Computed values

r²SCAN on r²SCAN+rVV10 geometries predicts that a P-3m1 hexagonal La₂O₃ (0001) film, free-standing, 6 cation layers (Al-doped, 1 Al for La per 53 Å² cell, dopants in the topmost cation plane, bare, 2 × 2 lateral supercell, indexing cell 3.9 × 3.9 × 6.1 Å) (remark: not checked against measurements; includes a lasting rearrangement of the host) has a solution energy (taking up corundum and giving off hexagonal La2O3) of 0.967 eV per Al and a change in the vacuum level difference across the slab relative to the undoped slab (surface closer to the dopants minus surface farther away) of -1.37 eV.